Compound, Symmetry, Case, Theory, Remark, Result
vapor-phase CH3CF2 splitting into neutral CF2 and CH3 fragments, -, "parent molecule: 1,1-difluoroethyl radical", B2GP-PLYP-D3(BJ)//ωB97X-D3(BJ), not checked against measurements, bond dissociation energy at 0 K 2.60 eV
polar orthorhombic ZrO2 (space group Pca2_1) with 12.5% of the cations replaced by Nb and 6.25% of the anions replaced by N, -, "stress-free, Zr28Nb4O60N4 SQS supercell, one configuration", LDA, not checked against measurements, BH 229 GPa; G_VRH 110 GPa
ferroelectric o-phase (Pca21) Hf0.5Zr0.5O2 (001) layer between two grounded Ti-terminated TiN (111) contacts, -, "8 cation planes thick, ordered alloy, rock-salt TiN strained to fit the film, abrupt single-domain model, polarization counted from cubic fluorite, with 1 O added for each outermost cation at its top interface, polarized toward the top interface", PBEsol on r²SCAN+rVV10 geometries, "the same calculation in HSE06 missed its lab check; a band edge is near the Fermi level in r2SCAN+rVV10, so carriers may spill into the film", electron barrier Φe at the interface with negative bound polarization charge 0.72 eV; n-type SBH (polarization into the interface) 0.24 eV; hole SBH at the interface on the tail side of the polarization vector 3.32 eV; hole Schottky barrier height with polarization pointing toward the interface 3.80 eV
rutile TiO2 with 2 Al for Ti and 1 O vacancy in 8 formula units, -, "lowest arrangement found, (110) film strained 50% of the way to the lattice of SnO2, space group P1, the ideal rutile cell's axes a ≤ b", PBEsol, "not checked against measurements; functionals disagree on whether it's polar; the cell is polar, so this may be a frozen ferroelectric's response; its symmetry isn't settled; undoped rutile TiO2 comes out much too soft; includes local shifts around the defects", ionic dipole moment per unit volume from formal charges 23.9 μC/cm2
Ta solute at the Cu Σ5(310)[001] STGB (fcc), -, "replacing Cu, 1.24 solute atoms per nm²", r2SCAN, -, "nearest-neighbour Ta–Cu spacing (minimum) 2.66 Å; Bader charge on the tantalum solute 1.29 e; segregation-induced normal expansion of the grain boundary, relative to the undecorated boundary 0.05 Å"
amorphous oxide with a metal composition of In:Ga:Zn = 2:1:3, -, "O atom (bonded to 2 In and 2 Zn; 3.39 Å from the defect) at interstitial H (charge -1; as H on metal; nearest metals Zn at 1.7 Å, In at 2.0 Å, Zn at 3.0 Å, In at 3.0 Å and Zn at 3.5 Å)", r2SCAN, such values missed their lab check; a learned potential made the glass; usually not the lowest form at this charge, ¹⁷O quadrupole coupling constant (C_Q) 2.62 MHz; EFG tensor asymmetry 0.30
amorphous InGaZnO4 quenched at 270 K/ps, -, "O atom (bonded to 1 In, 2 Ga and 1 Zn at 1.86 to 2.22 Å), defect-free, melt-quenched sample 1", HSE06 on r²SCAN geometries, such values missed their lab check; a learned potential made the glass, ¹⁷O quadrupole coupling constant (C_Q) -3.78 MHz
"hydrogen-covered Si(001)-(2×1) surface, apart from the reaction site, with one carbon atom in the nearest equivalent top-layer site that has no bond to the reaction site", -, "reaction SiH2Cl2(g) → SiH2Cl* + Cl* (dissociative adsorption) at the two atoms of one dimer (bare Si and bare Si), slab model with a 2.36 nm² lateral cell", transition-state theory on HSE06-D3(BJ)//r²SCAN+rVV10, r2SCAN+rVV10 missed its lab check on barriers, "log k (base 10, s⁻¹) referenced to the adsorbed state, T = 800 °C 11.1; log k (base 10, s⁻¹) referenced to the adsorbed state, T = 1000 °C 11.2"
α-aluminium oxide, R-3c, "complex formed by N on the O site and an Al-site vacancy (N_{O}–V_{Al}), charge -1, spin 1/2, about C1 symmetry, nucleus: O with 1 N at 1.42 Å and 2 Al at 1.92 to 2.00 Å, 1.42 Å from the atom with the most spin", PBEsol on HSE06 geometries, -, isotropic part of the ¹⁷O hyperfine tensor -4.82 MHz; anisotropic part b of the ¹⁷O hyperfine interaction (A∥ = a_iso + 2b) -19.3 MHz; ¹⁷O nuclear quadrupole coupling e²Qq/h -11.6 MHz; spin density integrated over the atom's Voronoi cell 0.101 electrons
"Si dangling bond (backed by one Ge, one O and one Si) near the interface of HfO2/SiO2 on Si0.75Ge0.25(001) strained to Si", -, "0.6 Å into the Si0.75Ge0.25 from interface 1, the upper (001) face of Si0.75Ge0.25 against SiO2, total charge 0, reaction: Si-H → bare Si + H on a nearby anion", HISS + transition-state theory with a kT/h prefactor, one path at one site in one model; the same calculation in HSE06 missed its lab check, "common logarithm of the forward rate coefficient in s⁻¹, with zero-point correction, at 125 °C -32.9; common logarithm of the forward rate coefficient in s⁻¹, with zero-point correction, at 400 °C -13.9"
C49 zirconium disilicide, -, -, RPBE + Boltzmann transport, the same calculation in r2SCAN missed its lab check, "λa at 295 K, electron mean free path from (ρλ)_a/ρph,a 14.2 nm; b-axis electron mean free path at 295 K, ρλ/ρph 11.1 nm; λc at 295 K, electron mean free path from (ρλ)_c/ρph,c 14.0 nm; current-weighted electron mean free path along the a axis at 295 K 15.9 nm; current-weighted electron MFP along b at 295 K 11.9 nm; current-weighted electron mean free path along the c axis at 295 K 15.4 nm"
an isolated pair of neutral Kr and Ir atoms, -, "lowest electronic state found, relative to the separate atoms", scalar-relativistic CCSD(T), "not checked against measurements; lacks spin-orbit coupling, which matters here", interaction energy at a separation of 1.1 Å 143.8 eV; interaction energy at a separation of 1.2 Å 91.44 eV; interaction energy at a separation of 1.3 Å 58.67 eV; interaction energy at a separation of 1.4 Å 37.81 eV; interaction energy at a separation of 1.5 Å 24.38 eV; interaction energy at a separation of 1.6 Å 15.68 eV